Calculated properties

Compound, Case, Functional, Center-to-ligand Sc-S separation [Å], S–Sc–S angle [deg]
gaseous Sc(SH)3, name: tris(sulfanyl)scandium, ωB97X-D3(BJ), 2.371, 120
gaseous Sc(SH)2, name: bis(sulfanyl)scandium, ωB97X-D3(BJ), 2.393, 146